Simulation summary

ωB97X-D3(BJ) gives the gas-phase ligand-exchange reaction Ta(CH3)3Cl2 + Ga(CH3)3 → Ta(CH3)4Cl + Ga(CH3)2Cl a S(TS) − ΣS(isolated starting reactants) at 298 K and 1 bar for step 1 of 2 on the singlet path of -191.6 J/(mol K) and a ΔZPVE (TS minus isolated reactants, singlet PES, step 1 of 2) of 7.2 kJ/mol.

ωB97X-D3(BJ) predicts that the gas-phase ligand exchange Ru(acac)3 + BH3 → RuH(acac)2 + BH2OC(CH3)(CHC(CH3)(O)) (acac: acetylacetonate) has a transition-state entropy at 298 K and 1 bar (relative to the separated reactants, doublet path, step 1 of 2) of -152.0 J/(mol K) and a zero-point contribution to the transition-state enthalpy (relative to the separated reactants, doublet path, step 1 of 2) of 14.5 kJ/mol.

ωB97X-D3(BJ) predicts that the gas-phase ligand-exchange reaction Pt(CH2CHCH2)2 + GeH4 → PtH(CH2CHCH2) + GeH3CH2CHCH2 has a S(TS) − ΣS(isolated starting reactants) at 298 K and 1 bar for step 2 of 2 on the singlet path of -147.7 J/(mol K) and a ΔZPVE (TS minus isolated reactants, singlet PES, step 2 of 2) of 8.0 kJ/mol.

ωB97X-D3(BJ) gives the gas-phase protolysis Sc(acac)3 + HI → Sc(acac)2I + Hacac (Hacac: acetylacetone (enol), acac: acetylacetonate) a S(TS) − ΣS(isolated starting reactants) at 298 K and 1 bar for step 2 of 2 on the singlet path of -170.9 J/(mol K) and a ΔZPVE (TS minus isolated reactants, singlet PES, step 2 of 2) of 14.9 kJ/mol.